Relaxed structures from a DFT study of interstitial O at the Si core of the basal 30° Shockley partial in SiC (P63mc)

They can include metastable forms and reference structures, such as a clean host or a free molecule. Learned potentials proposed many of the starting structures, and made any amorphous part.

The defect in the dipole's cell (C448OSi448, charge +1, net moment 1 μB), relaxed in r2SCAN:
897
Lattice="19.1785 -20.1684 -0.681 18.2296 20.1684 0.7312 0 0 12.3107" pbc="T T T"
C 20.672 -0.317 0.046
Si 17.138 0.311 0.044
C 15.39 -0.33 0.096
Si 11.867 0.266 0.051
C 17.278 -17.956 0.181
Si 20.841 -17.332 0.189
C 20.891 -15.442 0.243
Si 19.096 -4.733 0.238
C 19.038 -2.838 0.171
C 24.421 -2.806 0.204
Si 15.486 -2.219 0.2
Si 20.797 -2.206 0.154
Si 26.199 -2.155 0.228
C 15.559 -15.432 0.274
Si 19.119 -14.808 0.252
C 19.143 -12.913 0.285
C 24.503 -12.927 0.313
Si 15.589 -12.285 0.318
Si 20.927 -12.291 0.289
C 15.593 -10.402 0.322
C 20.932 -10.4 0.303
Si 17.37 -9.772 0.301
Si 22.713 -9.767 0.326
C 17.36 -7.879 0.287
C 22.702 -7.866 0.324
Si 15.58 -7.26 0.3
Si 20.914 -7.25 0.29
C 15.559 -5.376 0.275
C 20.888 -5.359 0.254
Si 13.778 -4.755 0.314
Si 24.464 -4.708 0.29
C 13.738 -2.863 0.279
Si 10.248 -2.318 0.338
C 13.81 -12.901 0.356
C 10.257 -10.39 0.424
C 26.288 -10.404 0.386
Si 12.037 -9.772 0.372
C 12.032 -7.892 0.355
Si 10.252 -7.284 0.416
Si 26.281 -7.22 0.397
C 10.248 -5.413 0.422
C 26.274 -5.308 0.369
Si 28.071 -9.77 0.452
C 28.065 -7.856 0.477
Si 8.478 -4.784 0.495
Si 29.893 -4.703 0.54
C 8.485 -2.907 0.535
C 31.671 -5.349 0.593
C 29.934 -2.801 0.593
Si 4.999 -2.222 0.648
Si 8.667 0.248 0.592
C 3.221 -2.845 0.662
Si 31.754 -2.191 0.68
C 5.076 -0.328 0.747
C 31.872 -0.294 0.82
Si 3.33 0.312 0.773
Si 35.433 0.322 0.829
Si 30.134 0.355 0.872
C 3.429 2.202 0.869
Si 7.052 2.787 0.937
Si 33.752 2.85 0.948
C 8.848 2.115 0.99
C 30.21 2.242 1
C 7.091 4.685 0.995
Si 5.305 5.337 0.962
Si 7.112 7.859 1.041
Si 28.485 2.938 1.107
C 28.487 4.801 1.145
Si 10.698 5.297 1.123
Si 32.027 5.38 1.057
C 10.69 7.213 1.125
Si 26.713 5.416 1.238
C 26.711 7.292 1.23
Si 12.472 7.853 1.207
Si 28.489 7.908 1.167
C 12.464 9.755 1.216
Si 24.926 10.4 1.227
C 24.928 12.28 1.222
Si 12.472 12.922 1.246
C 24.996 2.255 1.323
C 12.498 4.685 1.261
C 23.183 4.752 1.328
Si 16.076 5.351 1.333
Si 21.402 5.374 1.349
C 16.052 7.247 1.286
C 21.385 7.264 1.313
Si 17.827 7.877 1.307
Si 23.154 7.897 1.287
C 17.818 9.765 1.294
C 23.15 9.775 1.266
Si 14.248 10.39 1.262
Si 19.596 10.399 1.293
C 14.252 12.292 1.28
C 19.603 12.292 1.299
Si 17.828 12.915 1.307
Si 23.158 12.908 1.269
C 17.853 14.804 1.336
C 23.174 14.791 1.299
Si 16.083 15.437 1.335
Si 21.411 15.43 1.335
C 14.34 2.19 1.429
C 19.701 2.215 1.444
Si 12.523 2.787 1.358
Si 17.912 2.838 1.438
Si 23.216 2.868 1.385
C 17.865 4.727 1.365
C 16.135 17.333 1.393
Si 17.927 17.963 1.412
Si 25.079 0.366 1.481
C 18.01 19.859 1.49
C 18.046 -0.323 1.593
C 23.346 -0.297 1.559
Si 14.448 0.299 1.608
Si 19.786 0.32 1.563
C 19.937 -17.959 1.713
Si 18.176 -17.326 1.728
C 16.387 -2.847 1.74
C 21.722 -2.824 1.71
Si 18.139 -2.212 1.698
Si 23.491 -2.186 1.711
C 12.661 -0.351 1.699
C 18.221 -15.437 1.784
Si 16.455 -14.801 1.812
Si 21.796 -14.815 1.793
C 16.475 -12.91 1.847
C 21.82 -12.916 1.826
Si 18.255 -12.289 1.829
Si 23.608 -12.296 1.85
C 18.26 -10.401 1.838
Si 20.038 -9.77 1.839
C 14.693 -7.88 1.847
C 20.028 -7.874 1.83
Si 18.245 -7.254 1.82
C 18.22 -5.366 1.788
C 23.576 -5.338 1.83
Si 16.436 -4.74 1.798
Si 21.775 -4.723 1.785
C 27.194 -2.728 1.833
Si 12.825 -2.234 1.811
Si 12.926 -12.273 1.904
C 12.927 -10.397 1.902
C 23.61 -10.398 1.871
Si 14.703 -9.77 1.864
Si 25.393 -9.764 1.917
C 25.385 -7.851 1.926
Si 12.912 -7.265 1.883
Si 23.594 -7.236 1.867
C 12.892 -5.379 1.868
Si 11.112 -4.757 1.944
Si 27.185 -4.665 1.913
Si 9.364 -9.772 1.971
C 9.361 -7.898 1.96
Si 7.588 -7.275 2.021
Si 28.964 -7.227 2.034
C 7.597 -5.401 2.045
C 28.972 -5.317 2.049
C 11.065 -2.832 1.952
Si 5.838 -4.75 2.104
Si 7.665 -2.259 2.117
Si 29.036 -2.167 2.127
Si 32.582 -4.723 2.154
C 5.876 -2.857 2.162
C 32.632 -2.824 2.216
Si 2.351 -2.209 2.212
C 7.828 -0.367 2.195
Si 34.435 -2.201 2.257
C 2.425 -0.314 2.289
Si 0.676 0.319 2.309
Si 6.028 0.287 2.276
C 29.228 -0.283 2.395
C 34.523 -0.305 2.352
Si 32.766 0.332 2.379
Si 27.601 0.545 2.446
C 6.128 2.175 2.443
Si 4.347 2.82 2.426
C 32.85 2.222 2.477
Si 31.102 2.868 2.541
C 4.397 4.713 2.485
Si 9.781 2.727 2.621
C 9.792 4.646 2.627
C 31.13 4.753 2.598
Si 8.002 5.309 2.559
C 8.009 7.222 2.585
C 27.609 2.358 2.68
Si 29.372 5.412 2.675
C 29.377 7.29 2.693
Si 9.793 7.849 2.654
C 9.787 9.756 2.68
Si 11.569 10.392 2.746
Si 25.841 2.926 2.83
C 25.828 4.791 2.8
Si 13.395 5.33 2.803
C 13.375 7.232 2.762
C 24.044 7.281 2.823
Si 15.154 7.867 2.813
Si 20.493 7.885 2.849
Si 25.818 7.904 2.776
C 15.144 9.76 2.808
C 20.486 9.77 2.831
C 25.816 9.776 2.757
Si 16.925 10.394 2.83
Si 22.262 10.402 2.81
C 11.568 12.301 2.771
C 16.931 12.291 2.841
C 22.268 12.289 2.811
Si 15.153 12.915 2.829
Si 20.495 12.914 2.838
C 11.607 2.136 2.9
C 22.356 2.229 2.946
C 15.191 4.714 2.872
C 20.528 4.735 2.901
Si 18.744 5.362 2.896
Si 24.052 5.399 2.85
C 18.722 7.255 2.854
C 15.177 14.808 2.858
C 20.517 14.801 2.868
Si 18.751 15.435 2.884
C 18.798 17.329 2.94
C 26.045 -0.257 3.043
C 17.036 2.206 2.987
Si 15.236 2.825 2.958
Si 20.573 2.848 2.966
C 15.399 -0.334 3.142
C 20.698 -0.313 3.114
Si 17.142 0.311 3.104
Si 22.443 0.335 3.077
C 19.045 -2.835 3.25
Si 20.807 -2.202 3.229
C 17.277 -17.955 3.254
Si 20.842 -17.332 3.264
C 15.559 -15.43 3.347
C 20.892 -15.442 3.321
Si 19.119 -14.808 3.329
C 15.56 -5.376 3.35
C 20.891 -5.355 3.33
Si 19.099 -4.731 3.315
C 13.739 -2.867 3.337
C 24.441 -2.792 3.28
Si 15.486 -2.222 3.265
Si 26.228 -2.136 3.307
Si 11.79 0.255 3.299
C 13.81 -12.898 3.43
C 19.143 -12.913 3.363
C 24.501 -12.924 3.391
Si 15.59 -12.284 3.393
Si 20.928 -12.291 3.366
C 15.593 -10.401 3.396
C 20.932 -10.399 3.38
Si 12.037 -9.771 3.447
Si 17.37 -9.771 3.378
Si 22.713 -9.766 3.403
C 12.032 -7.891 3.432
C 17.36 -7.879 3.363
C 22.703 -7.864 3.401
Si 15.581 -7.26 3.377
Si 20.915 -7.247 3.367
C 26.279 -5.301 3.445
Si 13.779 -4.757 3.386
Si 24.473 -4.697 3.367
C 10.257 -10.387 3.5
C 26.288 -10.403 3.464
Si 28.071 -9.769 3.529
Si 10.252 -7.285 3.484
Si 26.283 -7.216 3.474
C 10.246 -5.416 3.492
C 28.066 -7.855 3.555
Si 8.475 -4.79 3.584
Si 29.891 -4.699 3.621
C 8.473 -2.917 3.646
Si 10.227 -2.316 3.599
C 31.669 -5.347 3.67
C 3.221 -2.845 3.734
C 29.929 -2.794 3.678
Si 5.001 -2.222 3.717
Si 31.748 -2.187 3.759
C 5.086 -0.327 3.79
Si 3.334 0.312 3.83
Si 8.594 0.263 3.842
C 31.852 -0.29 3.904
Si 35.435 0.323 3.898
C 3.432 2.202 3.944
Si 30.099 0.364 3.969
Si 7.038 2.803 4.022
Si 33.752 2.852 4.018
Si 5.302 5.342 4.041
C 8.813 2.139 4.087
C 30.207 2.247 4.081
C 7.084 4.695 4.075
Si 32.028 5.383 4.128
Si 7.112 7.859 4.119
C 10.218 -0.507 4.162
Si 28.481 2.932 4.208
C 28.487 4.802 4.23
Si 10.7 5.297 4.198
C 10.691 7.213 4.201
Si 28.489 7.912 4.241
C 12.503 4.689 4.333
Si 26.714 5.42 4.317
C 26.712 7.295 4.308
Si 12.473 7.853 4.285
C 12.464 9.755 4.294
C 23.15 9.776 4.344
Si 14.248 10.39 4.34
Si 24.926 10.401 4.303
C 24.929 12.281 4.298
Si 12.471 12.923 4.324
Si 23.159 12.909 4.344
C 24.998 2.26 4.401
Si 12.536 2.797 4.43
C 17.865 4.725 4.443
C 23.183 4.753 4.407
Si 16.075 5.349 4.411
Si 21.403 5.374 4.427
C 16.052 7.246 4.364
C 21.385 7.264 4.391
Si 17.827 7.876 4.385
Si 23.154 7.898 4.364
C 17.818 9.765 4.371
Si 19.596 10.399 4.371
C 14.252 12.293 4.358
C 19.603 12.292 4.377
Si 17.828 12.915 4.385
C 17.853 14.804 4.414
C 23.174 14.791 4.372
Si 16.083 15.437 4.411
Si 21.411 15.431 4.41
Si 25.101 0.372 4.544
C 14.356 2.192 4.501
C 19.705 2.214 4.521
Si 17.913 2.836 4.516
Si 23.221 2.868 4.461
C 16.135 17.333 4.468
Si 17.927 17.964 4.488
C 23.363 -0.292 4.622
Si 19.797 0.32 4.635
C 18.011 19.859 4.564
C 18.042 -0.32 4.67
Si 14.533 0.298 4.67
C 19.939 -17.96 4.789
Si 18.176 -17.328 4.804
C 16.379 -2.842 4.817
C 21.729 -2.822 4.785
Si 18.138 -2.21 4.774
Si 23.499 -2.181 4.782
C 12.845 -0.366 4.756
C 18.22 -15.438 4.861
Si 16.453 -14.801 4.889
Si 21.793 -14.811 4.871
C 16.473 -12.909 4.924
C 21.819 -12.914 4.904
Si 18.255 -12.289 4.907
Si 23.608 -12.296 4.928
C 18.259 -10.401 4.916
C 23.61 -10.398 4.948
Si 14.709 -9.773 4.941
Si 20.038 -9.769 4.916
C 14.705 -7.892 4.925
C 20.027 -7.873 4.906
Si 18.243 -7.253 4.897
Si 23.595 -7.235 4.943
C 12.926 -5.418 4.946
C 18.218 -5.364 4.864
C 23.579 -5.337 4.904
Si 16.432 -4.737 4.875
Si 21.778 -4.72 4.861
C 27.194 -2.728 4.917
Si 12.87 -2.26 4.885
Si 12.93 -12.265 4.98
C 12.93 -10.392 4.979
Si 9.366 -9.768 5.049
Si 25.394 -9.762 4.994
C 9.365 -7.89 5.039
C 25.387 -7.847 5.003
Si 12.929 -7.284 4.96
Si 11.152 -4.837 5.019
Si 27.186 -4.661 4.991
C 11.165 -3.008 5.022
Si 7.588 -7.277 5.1
Si 28.965 -7.226 5.111
C 7.589 -5.406 5.125
C 28.972 -5.317 5.128
Si 5.828 -4.756 5.182
Si 32.584 -4.723 5.23
C 5.843 -2.87 5.241
Si 7.602 -2.251 5.199
Si 29.025 -2.148 5.213
C 32.637 -2.826 5.288
Si 2.357 -2.209 5.289
Si 34.44 -2.2 5.33
C 7.615 -0.358 5.295
C 2.443 -0.314 5.365
C 34.541 -0.305 5.418
Si 0.682 0.318 5.384
Si 5.93 0.303 5.367
Si 32.798 0.337 5.436
C 29.17 -0.256 5.486
C 6.103 2.189 5.524
C 32.86 2.227 5.548
Si 4.337 2.832 5.506
Si 31.115 2.88 5.607
C 4.39 4.721 5.563
Si 8.004 5.31 5.636
Si 9.8 2.74 5.688
C 9.798 4.653 5.703
C 31.135 4.763 5.67
Si 29.384 5.442 5.739
C 8.009 7.222 5.663
Si 9.793 7.848 5.731
C 27.598 2.371 5.763
C 13.374 7.23 5.841
C 29.382 7.309 5.765
C 9.787 9.756 5.758
C 25.817 9.78 5.834
Si 11.569 10.393 5.823
C 11.568 12.302 5.849
C 10.243 -0.515 5.901
Si 25.842 2.935 5.902
C 25.826 4.799 5.879
Si 13.393 5.326 5.883
Si 24.052 5.402 5.928
C 18.722 7.255 5.931
C 24.044 7.284 5.901
Si 15.153 7.866 5.891
Si 20.494 7.885 5.927
Si 25.818 7.908 5.853
C 15.143 9.76 5.885
C 20.487 9.77 5.909
Si 16.925 10.394 5.907
Si 22.262 10.403 5.888
C 16.931 12.291 5.919
C 22.269 12.291 5.888
Si 15.153 12.915 5.906
Si 20.496 12.915 5.916
C 15.178 14.808 5.935
C 20.518 14.802 5.946
C 11.637 2.155 5.96
C 22.364 2.227 6.026
Si 15.233 2.824 6.037
Si 20.577 2.847 6.044
C 15.19 4.713 5.953
C 20.53 4.734 5.979
Si 18.745 5.361 5.974
Si 18.751 15.436 5.962
C 18.8 17.331 6.017
C 25.961 -0.279 6.095
Si 22.464 0.334 6.15
Si 27.604 0.552 6.134
C 17.034 2.206 6.067
C 15.392 -0.33 6.25
C 20.714 -0.313 6.192
Si 11.866 0.266 6.206
Si 17.14 0.312 6.198
C 17.277 -17.956 6.333
Si 20.84 -17.332 6.344
C 19.047 -2.834 6.323
Si 20.81 -2.203 6.303
C 15.558 -15.431 6.426
C 20.89 -15.442 6.399
Si 19.118 -14.808 6.407
C 19.142 -12.913 6.441
Si 20.927 -12.291 6.444
C 17.36 -7.879 6.442
Si 20.915 -7.248 6.443
C 15.559 -5.375 6.43
C 20.892 -5.356 6.405
Si 19.099 -4.73 6.391
Si 24.468 -4.702 6.444
C 13.739 -2.862 6.434
C 24.429 -2.801 6.361
Si 15.486 -2.219 6.354
Si 26.205 -2.14 6.379
C 13.809 -12.898 6.509
C 24.503 -12.927 6.468
Si 15.589 -12.284 6.473
C 15.593 -10.401 6.477
C 20.932 -10.4 6.458
C 26.288 -10.403 6.541
Si 12.038 -9.77 6.527
Si 17.37 -9.771 6.456
Si 22.713 -9.767 6.48
C 12.033 -7.89 6.511
C 22.702 -7.866 6.475
Si 15.581 -7.259 6.455
C 26.279 -5.295 6.524
Si 13.779 -4.755 6.469
Si 10.248 -2.318 6.494
C 10.258 -10.388 6.578
Si 28.071 -9.769 6.607
C 28.066 -7.853 6.633
Si 10.252 -7.284 6.572
Si 26.284 -7.214 6.553
C 10.248 -5.413 6.577
C 31.672 -5.346 6.747
Si 8.478 -4.784 6.651
Si 29.895 -4.696 6.695
C 8.485 -2.907 6.691
C 29.939 -2.794 6.749
Si 8.667 0.248 6.748
C 3.22 -2.845 6.818
Si 4.999 -2.222 6.804
Si 31.764 -2.19 6.83
C 5.075 -0.328 6.902
Si 3.328 0.312 6.928
C 31.929 -0.294 6.954
Si 35.434 0.323 6.976
Si 30.219 0.361 6.999
C 3.428 2.203 7.025
C 8.848 2.115 7.145
C 30.225 2.263 7.143
Si 7.052 2.787 7.093
Si 33.752 2.85 7.096
Si 5.305 5.337 7.118
Si 28.514 3.028 7.243
C 7.091 4.685 7.151
Si 32.027 5.384 7.207
Si 7.113 7.859 7.196
C 28.505 4.862 7.293
Si 10.698 5.297 7.279
C 10.69 7.213 7.28
Si 28.491 7.912 7.32
C 12.498 4.685 7.417
Si 26.714 5.43 7.394
C 16.053 7.247 7.442
C 26.71 7.301 7.387
Si 12.473 7.854 7.363
Si 23.154 7.898 7.443
C 12.464 9.755 7.372
C 17.818 9.765 7.449
C 23.15 9.775 7.422
Si 14.248 10.39 7.417
Si 19.596 10.399 7.449
Si 24.926 10.4 7.382
C 14.252 12.293 7.436
C 24.929 12.28 7.378
Si 12.472 12.924 7.401
Si 23.158 12.909 7.424
C 25.007 2.261 7.482
Si 12.523 2.787 7.513
Si 23.221 2.867 7.543
C 17.866 4.726 7.52
C 23.185 4.751 7.486
Si 16.076 5.351 7.488
Si 21.404 5.373 7.506
C 21.385 7.264 7.469
Si 17.828 7.877 7.463
C 19.603 12.292 7.454
Si 17.828 12.915 7.462
C 17.853 14.805 7.491
C 23.174 14.791 7.455
Si 16.082 15.438 7.489
Si 21.41 15.431 7.49
C 16.134 17.335 7.545
Si 25.105 0.382 7.639
C 14.34 2.19 7.584
C 19.704 2.214 7.596
Si 17.914 2.838 7.591
Si 17.927 17.964 7.565
C 18.01 19.859 7.64
C 18.053 -0.323 7.741
C 23.373 -0.301 7.737
Si 19.797 0.319 7.706
Si 18.142 -2.211 7.85
Si 14.448 0.299 7.762
C 19.935 -17.959 7.868
Si 18.174 -17.328 7.883
C 18.219 -15.439 7.94
Si 21.795 -14.816 7.948
C 18.221 -5.366 7.94
Si 21.774 -4.725 7.938
C 16.389 -2.847 7.893
C 21.721 -2.825 7.863
Si 23.49 -2.195 7.864
C 12.661 -0.351 7.854
Si 16.452 -14.802 7.968
C 16.473 -12.911 8.002
C 21.82 -12.917 7.981
Si 18.254 -12.289 7.985
Si 23.608 -12.296 8.005
C 18.26 -10.402 7.993
C 23.61 -10.398 8.025
Si 14.704 -9.768 8.019
Si 20.038 -9.77 7.994
C 14.694 -7.879 8.002
C 20.028 -7.874 7.983
Si 12.912 -7.264 8.038
Si 18.245 -7.254 7.974
Si 23.592 -7.242 8.018
C 12.892 -5.379 8.024
C 23.573 -5.348 7.978
Si 16.437 -4.739 7.952
C 27.196 -2.695 8.003
Si 12.825 -2.233 7.966
Si 12.93 -12.267 8.061
C 12.929 -10.393 8.057
Si 9.365 -9.772 8.128
Si 25.393 -9.764 8.071
C 9.362 -7.898 8.116
C 25.385 -7.85 8.079
Si 11.112 -4.757 8.1
Si 27.19 -4.655 8.069
C 11.065 -2.832 8.107
Si 7.589 -7.275 8.177
Si 28.964 -7.224 8.189
C 7.597 -5.401 8.2
C 28.973 -5.312 8.204
Si 5.838 -4.75 8.259
Si 32.583 -4.721 8.309
C 5.876 -2.857 8.317
Si 7.665 -2.259 8.272
Si 29.065 -2.138 8.287
C 32.636 -2.822 8.371
Si 2.35 -2.209 8.367
Si 34.44 -2.2 8.412
C 7.827 -0.367 8.351
C 2.423 -0.314 8.444
Si 6.027 0.287 8.431
C 29.42 -0.27 8.543
C 34.542 -0.305 8.506
Si 0.673 0.319 8.464
Si 32.796 0.333 8.534
Si 27.889 0.676 8.472
C 6.127 2.175 8.598
C 32.86 2.223 8.631
Si 4.347 2.82 8.582
C 4.396 4.713 8.64
Si 31.116 2.875 8.694
Si 8.002 5.309 8.714
C 8.009 7.222 8.74
C 27.67 2.451 8.807
Si 9.781 2.727 8.776
C 9.792 4.646 8.782
C 31.134 4.759 8.753
Si 29.384 5.437 8.834
Si 9.793 7.849 8.809
C 9.787 9.757 8.835
C 13.375 7.232 8.917
C 29.382 7.306 8.852
Si 25.819 7.907 8.933
C 25.816 9.778 8.913
Si 11.569 10.393 8.901
C 11.568 12.304 8.926
Si 25.868 2.919 8.98
C 15.191 4.714 9.027
C 25.834 4.789 8.959
Si 13.395 5.33 8.958
Si 24.056 5.398 9.007
C 18.722 7.255 9.009
C 24.046 7.28 8.979
Si 15.154 7.867 8.968
Si 20.493 7.885 9.005
C 15.144 9.76 8.963
C 20.486 9.77 8.986
Si 16.925 10.395 8.985
Si 22.262 10.402 8.966
C 16.931 12.292 8.997
C 22.268 12.29 8.966
Si 15.153 12.916 8.984
Si 20.495 12.915 8.994
C 15.178 14.81 9.013
C 20.517 14.801 9.023
Si 18.75 15.435 9.04
C 11.607 2.136 9.055
C 17.036 2.206 9.14
C 22.351 2.226 9.1
Si 15.236 2.825 9.112
Si 20.568 2.848 9.12
C 20.527 4.735 9.057
Si 18.743 5.362 9.051
C 18.796 17.33 9.095
Si 22.42 0.333 9.23
C 15.4 -0.334 9.294
C 20.685 -0.317 9.265
Si 17.143 0.31 9.254
C 17.278 -17.956 9.413
Si 20.841 -17.333 9.42
C 19.04 -2.837 9.404
C 24.399 -2.83 9.439
Si 15.486 -2.222 9.419
Si 20.8 -2.206 9.382
C 25.864 -0.352 9.351
C 15.558 -15.432 9.506
C 20.891 -15.442 9.476
Si 19.118 -14.809 9.485
C 19.142 -12.914 9.518
C 24.501 -12.924 9.546
Si 15.589 -12.285 9.549
Si 20.927 -12.291 9.521
C 20.931 -10.4 9.535
Si 17.37 -9.772 9.533
C 17.361 -7.88 9.518
Si 15.581 -7.26 9.532
Si 20.914 -7.25 9.521
C 15.56 -5.376 9.505
C 20.889 -5.359 9.483
Si 13.78 -4.757 9.541
Si 19.096 -4.733 9.47
Si 24.454 -4.721 9.522
C 13.739 -2.867 9.491
Si 26.176 -2.217 9.488
Si 11.79 0.255 9.454
C 13.809 -12.9 9.589
C 15.593 -10.402 9.552
C 26.288 -10.404 9.619
Si 12.038 -9.771 9.604
Si 22.713 -9.768 9.558
C 12.033 -7.891 9.588
C 22.702 -7.867 9.555
Si 10.252 -7.285 9.64
Si 26.282 -7.217 9.628
C 10.247 -5.416 9.647
C 26.274 -5.299 9.598
C 10.258 -10.388 9.658
Si 28.07 -9.77 9.684
C 28.065 -7.854 9.709
Si 8.475 -4.79 9.74
C 31.67 -5.346 9.826
Si 29.892 -4.699 9.775
C 8.473 -2.917 9.801
C 29.938 -2.795 9.834
Si 10.227 -2.316 9.754
C 3.221 -2.845 9.889
Si 5.001 -2.222 9.873
Si 31.763 -2.188 9.919
C 5.085 -0.327 9.945
O 27.192 0.115 9.92
Si 3.333 0.312 9.986
Si 8.594 0.263 9.997
C 31.916 -0.295 10.074
Si 35.436 0.322 10.062
Si 30.191 0.357 10.128
C 3.431 2.202 10.099
C 8.813 2.139 10.242
C 30.231 2.248 10.241
Si 7.038 2.803 10.177
Si 33.752 2.849 10.179
C 7.084 4.695 10.23
Si 5.302 5.342 10.196
C 10.218 -0.507 10.317
Si 32.028 5.381 10.289
Si 7.112 7.859 10.274
Si 28.514 2.971 10.352
C 28.501 4.826 10.391
Si 10.7 5.297 10.353
C 10.691 7.213 10.356
Si 12.473 7.853 10.44
Si 28.491 7.911 10.402
C 12.464 9.755 10.449
C 12.503 4.689 10.488
Si 26.718 5.421 10.474
C 16.052 7.246 10.519
C 21.385 7.264 10.546
C 26.712 7.296 10.464
Si 17.827 7.877 10.54
Si 23.154 7.897 10.52
C 17.818 9.765 10.526
C 23.15 9.775 10.499
Si 14.248 10.39 10.495
Si 19.596 10.399 10.526
Si 24.926 10.401 10.46
C 14.252 12.293 10.513
C 19.603 12.292 10.532
C 24.929 12.281 10.454
Si 12.472 12.924 10.479
Si 17.828 12.915 10.54
Si 23.158 12.909 10.5
C 23.174 14.792 10.528
C 24.987 2.241 10.554
Si 12.536 2.797 10.585
Si 23.21 2.871 10.614
C 17.863 4.725 10.598
C 23.182 4.752 10.562
Si 16.074 5.349 10.566
Si 21.401 5.375 10.582
C 17.853 14.805 10.57
Si 16.083 15.438 10.567
Si 21.41 15.431 10.565
C 16.135 17.334 10.626
Si 17.927 17.963 10.645
C 14.356 2.192 10.656
C 19.7 2.214 10.675
Si 17.91 2.836 10.67
C 18.011 19.859 10.723
C 18.033 -0.322 10.823
C 23.254 -0.317 10.813
Si 14.534 0.298 10.825
Si 19.783 0.318 10.789
Si 24.927 0.359 10.78
C 19.939 -17.96 10.946
C 21.707 -2.835 10.945
Si 18.133 -2.212 10.93
Si 23.468 -2.205 10.948
C 12.846 -0.366 10.91
Si 18.176 -17.328 10.962
C 18.22 -15.439 11.018
Si 16.453 -14.803 11.046
Si 21.793 -14.812 11.026
C 18.217 -5.366 11.02
Si 16.431 -4.738 11.031
Si 21.768 -4.73 11.019
C 16.376 -2.844 10.973
Si 12.871 -2.26 11.04
C 16.473 -12.91 11.08
C 21.819 -12.914 11.059
Si 12.929 -12.27 11.14
Si 18.255 -12.289 11.063
Si 23.607 -12.296 11.084
C 12.929 -10.395 11.135
C 18.259 -10.402 11.071
C 23.609 -10.398 11.104
Si 14.708 -9.775 11.097
Si 20.038 -9.77 11.072
Si 25.393 -9.764 11.149
C 14.705 -7.893 11.08
C 20.027 -7.874 11.062
Si 12.929 -7.285 11.116
Si 18.243 -7.255 11.052
Si 23.592 -7.242 11.1
C 12.926 -5.418 11.101
C 23.57 -5.348 11.064
C 27.184 -2.746 11.078
Si 9.366 -9.769 11.206
C 9.364 -7.891 11.194
C 25.385 -7.85 11.157
Si 11.152 -4.837 11.174
Si 27.183 -4.675 11.153
C 11.165 -3.008 11.177
Si 7.588 -7.277 11.256
Si 28.965 -7.229 11.266
C 7.589 -5.406 11.28
C 28.971 -5.321 11.282
Si 5.828 -4.756 11.338
Si 32.584 -4.724 11.388
C 5.843 -2.87 11.397
Si 7.602 -2.251 11.354
Si 2.357 -2.209 11.445
Si 29.031 -2.162 11.361
C 32.639 -2.828 11.451
Si 34.441 -2.202 11.492
C 7.615 -0.358 11.451
C 2.443 -0.314 11.521
Si 0.682 0.318 11.543
Si 5.931 0.303 11.522
C 29.213 -0.271 11.628
C 34.542 -0.307 11.59
Si 32.798 0.332 11.62
C 6.103 2.189 11.679
C 32.862 2.222 11.715
Si 4.337 2.832 11.662
C 4.39 4.721 11.718
Si 27.557 0.504 11.786
Si 9.8 2.74 11.844
Si 31.117 2.872 11.779
C 31.135 4.756 11.834
Si 8.004 5.31 11.791
C 8.009 7.222 11.818
C 27.599 2.339 11.884
C 9.798 4.653 11.859
Si 29.382 5.427 11.914
C 29.381 7.299 11.93
Si 9.793 7.848 11.886
C 9.787 9.756 11.913
C 25.828 4.786 12.031
Si 13.392 5.327 12.039
C 13.374 7.23 11.996
Si 15.153 7.866 12.046
Si 25.819 7.906 12.009
C 15.143 9.76 12.04
C 25.817 9.778 11.991
Si 11.569 10.392 11.979
Si 22.262 10.403 12.043
C 11.568 12.301 12.004
C 22.269 12.291 12.043
C 10.244 -0.515 12.056
C 11.638 2.155 12.115
Si 25.838 2.92 12.056
C 15.189 4.713 12.108
C 20.527 4.736 12.134
Si 18.743 5.362 12.129
Si 24.053 5.398 12.083
C 18.721 7.255 12.086
C 24.045 7.28 12.056
Si 20.493 7.885 12.082
C 20.486 9.77 12.064
Si 16.925 10.394 12.063
C 16.931 12.291 12.074
Si 15.153 12.915 12.062
Si 20.496 12.915 12.071
C 15.179 14.807 12.091
C 20.518 14.802 12.101
Si 18.751 15.436 12.118
C 17.033 2.206 12.223
C 22.351 2.227 12.18
Si 15.233 2.824 12.193
Si 20.568 2.849 12.199
C 18.8 17.331 12.174
C 25.958 -0.28 12.266
Si 22.402 0.333 12.329
